Simulation summary

Li₅Ni₃Mn₂O₁₀ in P1̄, No. 2 | r²SCAN+U | largest spin moment within a sphere: 2.61 μB
CrPt₁₂Al₃ in P4/mmm, No. 123 | DFT (r2SCAN) | largest spin moment within a sphere: 3.12 μB